Task: estimate the PBEsol result for Hf₃Pt₅ (Pbam) (on the lattice of Hf3Rh5) (remark: doubtful: the average over energy may be far from the value at the Fermi level itself, and can even change the other way).
Answer: DOS within ~0.4 eV of EF 0.565 states/eV per atom

Task: estimate the r2SCAN+rVV10 result for 4Hb-TaS₂ (+1.5% uniaxial strain along [1-100]).
Answer: DOS within ~0.4 eV of EF 0.511 states/eV per atom